First-principles data

densified SiO2 glass, one H2O molecule, at the TS, bottleneck of one cell, ring = 10 Si + 10 O, d(bottleneck center–nearest atom) = 1.53 Å in the unperturbed host, guest–host d_min = 1.48 Å for H···O | r²SCAN+rVV10 (remark: the glass is a bond-switching model; a lower path may be missing) | 7th highest harmonic frequency from the guest-only partial Hessian 530 cm⁻¹ | 8th highest harmonic frequency from the guest-only partial Hessian 380 cm⁻¹
low-k organosilicate glass (SiCOH) with a 2:3 CH3:Si ratio (Si27C18O45H54 supercell), one HCl molecule, transition state with closest guest–host pair H···O at 1.99 Å, in one cell's bottleneck centred 1.39 Å from the nearest atom of the glass without the guest | r²SCAN+rVV10 (remark: the glass is a bond-switching model) | highest harmonic normal-mode frequency of the gas species with the glass network fixed 2660 cm⁻¹ | harmonic vibrational frequency of the guest's 2nd highest mode with the glass atoms frozen 520 cm⁻¹ | rigid-host harmonic frequency ω of guest mode 3 (in descending order of frequency) 460 cm⁻¹ | 4th highest harmonic frequency from the guest-only partial Hessian 150 cm⁻¹ | 5th highest harmonic frequency from the guest-only partial Hessian 120 cm⁻¹